First-principles data

r²SCAN run on zinc-blende CdTe in F-43m, P on Te's site next to P on Te's site, charge +2, C1 symmetry, local vibrational mode: the 2nd highest of 7 found about its light atoms, mainly a stretch of Cd-P finished: proportion of the vibrational mode's kinetic energy carried by one atom of the defect's phosphorus pair = 0.83, fraction of the mode's kinetic energy on the other of the two defect P atoms = 0.07, squared amplitude of the normalized mass-weighted eigenvector on a Cd atom 2.51 Å from the defect P = 0.07, angle between ⟨100⟩ and the displacement of one of the two P atoms in the defect = 18 °
r²SCAN run on wurtzite AlN in P63mc, Y on Al's site next to interstitial H, charge +1, Cs symmetry, local vibrational mode: the 3rd highest of 4, a bend or wag of H across its bond to N finished: fraction of the mode's kinetic energy localized on the defect's H atom = 0.78, modal KE fraction (N neighbour, 1.02 Å from defect H) = 0.03, angle of the mode eigenvector to the crystallographic c axis at the defect's hydrogen atom = 89 °